C52H46O4 in No. 2 by DFT-LDA -> calculated Eg (direct) 1.925 eV
MoAl5 in P321 by r2SCAN meta-GGA -> calculated energy gap 0.0 eV